{"compound": "Cu at the Σ3 (111)[1-10] symmetric tilt grain boundary in fcc Al", "system": "one solute atom per 0.83 nm²", "method": "r²SCAN", "remark": "not checked against measurements", "free-surface segregation energy from a substitutional site in bulk Al (negative if bound) (solute left where the cleavage finds it) [eV]": 0.14}